Computed values

We ran r2SCAN on La2Rh2GeSi [P4mm] and found that its C11 is 146 GPa, its C12 is 61.6 GPa, its C13 is 45.2 GPa, its C33 is 47.1 GPa, its C44 is 28.1 GPa and its C66 is 91.5 GPa. When monoclinic CsNiVBr6 [C2] is calculated with HSE06, the maximum absolute local magnetic moment on V (atomic-sphere integration) is 1.84 μ_B and the maximum absolute local magnetic moment on Ni (atomic-sphere integration) is 1.64 μ_B. We ran r²SCAN+U on rhombohedral K6CoF8 [R-3m] and found that its average volume of potassium atoms by Bader partitioning is 19.2 Å3, its average volume of cobalt atoms by Bader partitioning is 9.6 Å3 and its average volume of fluorine atoms by Bader partitioning is 16.6 Å3. We ran r2SCAN on rhombohedral NpZn3As3 [R-3] and found that its convex hull distance ΔE_hull is 0.0 meV/atom, its cohesive energy per atom is 3.09 eV per atom, its mass density is 7.13 g/cm^3 and its SOC-corrected formation energy is -0.573 eV per atom. We ran r2SCAN on Heusler Pd2MnGe [Fm-3m] and found that its small-sphere absorption in water over the 400–700 nm range is 22 μm²/μm³ and its small-sphere absorption in water over the 700–1350 nm range is 8.0 μm²/μm³. When trigonal FeGaIrO6 [P-31c] is calculated with r²SCAN+U, the average Bader charge of Fe is 1.99 e, the average Bader charge of Ga is 2.02 e, the average Bader charge of Ir is 2.26 e and the average Bader charge of O is -1.05 e. When hexagonal ZrBe5 [P6/mmm] is calculated with r2SCAN, the interband imaginary permittivity ε″ at 3 eV is 16 and the interband imaginary permittivity ε″ at 5 eV is 7.1. We ran r2SCAN on PtCu2Au2 [Cmmm] and found that its average Bader charge of Pt is -0.45 e, its average Bader charge of Cu is 0.40 e and its average Bader charge of Au is -0.17 e. We ran r2SCAN on tetragonal La2Au3ZnAl4 [P-4m2] and found that its compression modulus is 98 GPa. We ran r2SCAN on B20 CoGe [P213] and found that its minimum cobalt–germanium bond distance d_min is 2.36 Å. We ran r²SCAN+rVV10 on tetragonal KPdPS4 [P42/mnm] and found that its mean energy of the filled sulfur 3p states measured from the valence band edge is -2.83 eV. When Ba2Mg2Ga [C2/c] is calculated with r2SCAN, the V/N is 34.4 Å3/atom. We ran r²SCAN+rVV10 on SnVS3 [Pnma] and found that its Sn 5s projected DOS at the Fermi level (states/eV per Sn atom) is 0.15, its Sn 5p projected DOS at the Fermi level (states/eV per Sn atom) is 0.12, its V 3d projected DOS at the Fermi level (states/eV per V atom) is 1.00 and its S 3p projected DOS at the Fermi level (states/eV per S atom) is 0.22. When YMgPt2 [P4/mmm] is calculated with r2SCAN, the V/N is 18.6 Å3/atom. When Na2SrHgF8 [P2/m] is calculated with r2SCAN, the formation enthalpy is -2.46 eV per atom. We ran r2SCAN on hexagonal Cd5(AsO4)3Cl [P63/m] and found that its me* in the ab plane is 0.29 m_0 and its effective mass of electrons along the crystallographic c axis is 0.30 m_0.